First-principles data

We ran r2SCAN on IrPdGe2 (space group #26) and found that its electric field gradient (EFG) Vzz at palladium nuclei is 5.05 ×10²¹ V/m², its η of the EFG at Pd is 0.11, its unsigned quadrupole coupling constant (QCC) of Pd is 80.6 MHz and its highest-frequency Pd NQR line is 24.1 MHz.
We ran r2SCAN on TiTaPd4 (space group #123) and found that its electric field gradient (EFG) Vzz at titanium nuclei is 0.77 ×10²¹ V/m², its η of the EFG at Ti is 0.00, its unsigned quadrupole coupling constant (QCC) of Ti is 4.60 MHz, its highest-frequency Ti NQR line is 0.986 MHz, its electric field gradient (EFG) Vzz at tantalum nuclei is 1.13 ×10²¹ V/m² and its η of the EFG at Ta is 0.00.
When Ca2Cu3Si (space group #166) is calculated with r2SCAN, the electric field gradient (EFG) Vzz at calcium nuclei is -0.46 ×10²¹ V/m², the η of the EFG at Ca is 0.00, the unsigned quadrupole coupling constant (QCC) of Ca is 0.457 MHz, the highest-frequency Ca NQR line is 0.098 MHz, the electric field gradient (EFG) Vzz at copper nuclei is -2.59 ×10²¹ V/m² and the η of the EFG at Cu is 0.09.
We ran r2SCAN on LaIr2GaGe (space group P4/nmm) and found that its electric field gradient (EFG) Vzz at lanthanum nuclei is 3.86 ×10²¹ V/m², its η of the EFG at La is 0.00, its unsigned quadrupole coupling constant (QCC) of La is 19.2 MHz, its highest-frequency La NQR line is 4.12 MHz, its electric field gradient (EFG) Vzz at gallium nuclei is -2.94 ×10²¹ V/m² and its η of the EFG at Ga is 0.00.
When Ni8SiB2 (space group #12) is calculated with r2SCAN, the electric field gradient (EFG) Vzz at silicon nuclei is 2.70 ×10²¹ V/m², the η of the EFG at Si is 0.56, the electric field gradient (EFG) Vzz at boron nuclei is 0.39 ×10²¹ V/m², the η of the EFG at B is 0.38, the unsigned quadrupole coupling constant (QCC) of B is 0.379 MHz and the highest-frequency B NQR line is 0.194 MHz.
We ran r2SCAN on NaPdPb (space group #69) and found that its electric field gradient (EFG) Vzz at sodium nuclei is -1.59 ×10²¹ V/m², its η of the EFG at Na is 0.37, its unsigned quadrupole coupling constant (QCC) of Na is 4.01 MHz, its highest-frequency Na NQR line is 2.05 MHz, its electric field gradient (EFG) Vzz at palladium nuclei is -6.96 ×10²¹ V/m² and its η of the EFG at Pd is 0.68.
We ran r2SCAN+rVV10 on PrBi (praseodymium bismuthide) (space group #123) and found that its electric field gradient (EFG) Vzz at bismuth nuclei is 60.5 ×10²¹ V/m², its η of the EFG at Bi is 0.00, its unsigned quadrupole coupling constant (QCC) of Bi is 617 MHz and its highest-frequency Bi NQR line is 103 MHz.
We ran r2SCAN+rVV10 on Rb2RaBr4 (space group #122) and found that its electric field gradient (EFG) Vzz at bromine nuclei is 4.40 ×10²¹ V/m², its η of the EFG at Br is 0.60, its unsigned quadrupole coupling constant (QCC) of Br is 32.8 MHz and its highest-frequency Br NQR line is 17.4 MHz.
We ran r2SCAN on HfNi4Zn8 (space group #139) and found that its electric field gradient (EFG) Vzz at hafnium nuclei is 14.2 ×10²¹ V/m², its η of the EFG at Hf is 0.00, its unsigned quadrupole coupling constant (QCC) of Hf is 1155 MHz, its highest-frequency Hf NQR line is 248 MHz, its electric field gradient (EFG) Vzz at nickel nuclei is -1.86 ×10²¹ V/m² and its η of the EFG at Ni is 0.36.
We ran r2SCAN on ErB2C2 (space group P4/mbm) and found that its electric field gradient (EFG) Vzz at boron nuclei is 1.41 ×10²¹ V/m², its η of the EFG at B is 0.25, its unsigned quadrupole coupling constant (QCC) of B is 1.38 MHz, its highest-frequency B NQR line is 0.698 MHz, its electric field gradient (EFG) Vzz at carbon nuclei is 1.79 ×10²¹ V/m² and its η of the EFG at C is 0.20.
When Rb2NpW3O12 (space group R-3m) is calculated with r2SCAN+U, the electric field gradient (EFG) Vzz at rubidium nuclei is -0.63 ×10²¹ V/m², the η of the EFG at Rb is 0.20, the unsigned quadrupole coupling constant (QCC) of Rb is 2.03 MHz, the highest-frequency Rb NQR line is 1.02 MHz, the electric field gradient (EFG) Vzz at tungsten nuclei is -24.4 ×10²¹ V/m² and the η of the EFG at W is 0.32.
When W6Mo5Cr (space group #2) is calculated with r2SCAN, the electric field gradient (EFG) Vzz at chromium nuclei is 0.65 ×10²¹ V/m², the η of the EFG at Cr is 0.89, the unsigned quadrupole coupling constant (QCC) of Cr is 2.34 MHz and the highest-frequency Cr NQR line is 1.32 MHz.
We ran r2SCAN on Sc2PdAl (space group #123) and found that its electric field gradient (EFG) Vzz at scandium nuclei is -1.41 ×10²¹ V/m², its η of the EFG at Sc is 0.98, its unsigned quadrupole coupling constant (QCC) of Sc is 7.48 MHz, its highest-frequency Sc NQR line is 1.44 MHz, its electric field gradient (EFG) Vzz at palladium nuclei is 4.63 ×10²¹ V/m² and its η of the EFG at Pd is 0.00.
When MgRh6In5 (space group #65) is calculated with r2SCAN, the electric field gradient (EFG) Vzz at magnesium nuclei is 0.03 ×10²¹ V/m².
When Ba8As2P3 (space group #65) is calculated with r2SCAN+rVV10, the electric field gradient (EFG) Vzz at arsenic nuclei is -2.70 ×10²¹ V/m², the η of the EFG at As is 0.34, the unsigned quadrupole coupling constant (QCC) of As is 20.3 MHz and the highest-frequency As NQR line is 10.3 MHz.
When Cs2LiYF6 (space group Fm-3m) is calculated with r2SCAN, the electric field gradient (EFG) Vzz at cesium nuclei is 0.00 ×10²¹ V/m², the electric field gradient (EFG) Vzz at lithium nuclei is 0.00 ×10²¹ V/m², the electric field gradient (EFG) Vzz at yttrium nuclei is 0.00 ×10²¹ V/m², the electric field gradient (EFG) Vzz at fluorine nuclei is 2.16 ×10²¹ V/m² and the η of the EFG at F is 0.00.
When LaAg5Se4 (space group #71) is calculated with r2SCAN, the electric field gradient (EFG) Vzz at lanthanum nuclei is -2.77 ×10²¹ V/m², the η of the EFG at La is 0.98, the unsigned quadrupole coupling constant (QCC) of La is 13.8 MHz and the highest-frequency La NQR line is 2.65 MHz.
We ran r2SCAN+rVV10 on Cs2CeBi2Se6 (space group #12) and found that its electric field gradient (EFG) Vzz at cesium nuclei is -10.8 ×10²¹ V/m², its η of the EFG at Cs is 0.14, its unsigned quadrupole coupling constant (QCC) of Cs is 0.892 MHz, its highest-frequency Cs NQR line is 0.191 MHz, its electric field gradient (EFG) Vzz at cerium nuclei is 4.38 ×10²¹ V/m² and its η of the EFG at Ce is 0.19.
When Zr2AuN (space group #63) is calculated with r2SCAN, the electric field gradient (EFG) Vzz at nitrogen nuclei is -0.30 ×10²¹ V/m², the η of the EFG at N is 0.95, the unsigned quadrupole coupling constant (QCC) of N is 0.149 MHz and the highest-frequency N NQR line is 0.147 MHz.
We ran r2SCAN+U+rVV10 on SrPb2MnCl8 (space group #10) and found that its electric field gradient (EFG) Vzz at strontium nuclei is 4.47 ×10²¹ V/m², its η of the EFG at Sr is 0.49, its unsigned quadrupole coupling constant (QCC) of Sr is 32.9 MHz, its highest-frequency Sr NQR line is 5.38 MHz, its electric field gradient (EFG) Vzz at lead nuclei is 3.36 ×10²¹ V/m² and its η of the EFG at Pb is 0.69.
When Cs2SnAs2 (space group #72) is calculated with r2SCAN+rVV10, the electric field gradient (EFG) Vzz at cesium nuclei is 7.24 ×10²¹ V/m², the η of the EFG at Cs is 0.80, the unsigned quadrupole coupling constant (QCC) of Cs is 0.600 MHz, the highest-frequency Cs NQR line is 0.120 MHz, the electric field gradient (EFG) Vzz at tin nuclei is -0.70 ×10²¹ V/m² and the η of the EFG at Sn is 0.45.
We ran r2SCAN+rVV10 on NaOH·4H2O (space group #5) and found that its electric field gradient (EFG) Vzz at sodium nuclei is -0.88 ×10²¹ V/m², its η of the EFG at Na is 0.47, its unsigned quadrupole coupling constant (QCC) of Na is 2.21 MHz and its highest-frequency Na NQR line is 1.15 MHz.
When Fr2Fe2Cl7 (space group Cm) is calculated with r2SCAN+U+rVV10, the electric field gradient (EFG) Vzz at francium nuclei is -11.0 ×10²¹ V/m² and the η of the EFG at Fr is 0.53.
We ran r2SCAN on BiScV2O8 (space group #164) and found that its electric field gradient (EFG) Vzz at bismuth nuclei is -33.0 ×10²¹ V/m², its η of the EFG at Bi is 0.00, its unsigned quadrupole coupling constant (QCC) of Bi is 337 MHz, its highest-frequency Bi NQR line is 56.1 MHz, its electric field gradient (EFG) Vzz at scandium nuclei is -3.32 ×10²¹ V/m² and its η of the EFG at Sc is 0.00.
We ran r2SCAN on Sc6FeTe2 (space group #189) and found that its electric field gradient (EFG) Vzz at iron nuclei is 1.86 ×10²¹ V/m², its η of the EFG at Fe is 0.00, its electric field gradient (EFG) Vzz at tellurium nuclei is -7.30 ×10²¹ V/m² and its η of the EFG at Te is 0.00.
We ran r2SCAN+rVV10 on C10H8Cl3NOS (space group #2) and found that its electric field gradient (EFG) Vzz at oxygen nuclei is -14.6 ×10²¹ V/m², its η of the EFG at O is 0.20, its unsigned quadrupole coupling constant (QCC) of O is 9.05 MHz, its highest-frequency O NQR line is 2.70 MHz, its electric field gradient (EFG) Vzz at nitrogen nuclei is -9.31 ×10²¹ V/m² and its η of the EFG at N is 0.17.
We ran r2SCAN+rVV10 on La2GeSe (space group #59) and found that its electric field gradient (EFG) Vzz at germanium nuclei is 2.67 ×10²¹ V/m², its η of the EFG at Ge is 0.05, its unsigned quadrupole coupling constant (QCC) of Ge is 12.6 MHz, its highest-frequency Ge NQR line is 2.11 MHz, its electric field gradient (EFG) Vzz at selenium nuclei is 1.61 ×10²¹ V/m² and its η of the EFG at Se is 0.38.
We ran r2SCAN on BaAg2S2 (space group #139) and found that its electric field gradient (EFG) Vzz at silver nuclei is -1.05 ×10²¹ V/m², its η of the EFG at Ag is 0.00, its electric field gradient (EFG) Vzz at barium nuclei is 0.72 ×10²¹ V/m², its η of the EFG at Ba is 0.00, its unsigned quadrupole coupling constant (QCC) of Ba is 4.12 MHz and its highest-frequency Ba NQR line is 2.06 MHz.
We ran r2SCAN on HfZrZn2Ga2 (space group P-3m1) and found that its electric field gradient (EFG) Vzz at gallium nuclei is 4.31 ×10²¹ V/m², its η of the EFG at Ga is 0.00, its unsigned quadrupole coupling constant (QCC) of Ga is 17.8 MHz and its highest-frequency Ga NQR line is 8.90 MHz.
We ran r2SCAN on SrRhGa3 (space group #194) and found that its electric field gradient (EFG) Vzz at strontium nuclei is 1.03 ×10²¹ V/m², its η of the EFG at Sr is 0.00, its unsigned quadrupole coupling constant (QCC) of Sr is 7.58 MHz, its highest-frequency Sr NQR line is 1.26 MHz, its electric field gradient (EFG) Vzz at rhodium nuclei is -2.49 ×10²¹ V/m² and its η of the EFG at Rh is 0.00.
When RbTlTcCl6 (space group #163) is calculated with r2SCAN+rVV10, the electric field gradient (EFG) Vzz at technetium nuclei is 0.29 ×10²¹ V/m², the η of the EFG at Tc is 0.00, the unsigned quadrupole coupling constant (QCC) of Tc is 0.907 MHz, the highest-frequency Tc NQR line is 0.151 MHz, the electric field gradient (EFG) Vzz at chlorine nuclei is 15.4 ×10²¹ V/m² and the η of the EFG at Cl is 0.15.
We ran r2SCAN on PuAlSiH (space group P-6m2) and found that its electric field gradient (EFG) Vzz at hydrogen nuclei is -0.07 ×10²¹ V/m², its η of the EFG at H is 0.42, its unsigned quadrupole coupling constant (QCC) of H is 0.0046 MHz and its highest-frequency H NQR line is 0.004 MHz.